{"formula": "LiAlSi3O8", "sg": "P-1", "xc": "DFT (r2SCAN)", "net moment [μB/atom]": 0.00}
{"formula": "MgO₁₂Zr₆", "sg": "R-3", "xc": "DFT (r2SCAN)", "net moment [μB/atom]": 0.10}
{"formula": "In₇Sr₂", "sg": "P-3m1", "xc": "DFT (r2SCAN)", "net moment [μB/atom]": 0.00}
{"formula": "Al₂MgO₄ spinel", "xc": "DFT (r2SCAN)", "net moment [μB/atom]": 0.00}
{"formula": "CaHgZn2Te4", "sg": "I-42m", "xc": "r²SCAN+rVV10", "net moment [μB/atom]": 0.00}
{"formula": "FeCoB", "sg": "Ima2", "xc": "DFT (r2SCAN)", "net moment [μB/atom]": 1.24}
{"formula": "YAl2Ge2", "sg": "P-3m1", "xc": "DFT (r2SCAN)", "net moment [μB/atom]": 0.00}
{"formula": "As₂Mg₂Zn", "sg": "P3m1", "xc": "DFT (r2SCAN)", "net moment [μB/atom]": 0.00}
{"formula": "C2S7Cl6", "sg": "P-1", "xc": "r²SCAN+D4", "net moment [μB/atom]": 0.00}
{"formula": "AlFe₃Sc₂", "sg": "P6₃/mmc", "xc": "DFT (r2SCAN)", "net moment [μB/atom]": 0.00}
{"formula": "Hg2Cd2ZnSe5", "sg": "C2", "xc": "r²SCAN+rVV10", "net moment [μB/atom]": 0.00}
{"formula": "Lu₃Th", "sg": "P6₃/mmc", "xc": "DFT (r2SCAN)", "net moment [μB/atom]": 0.23}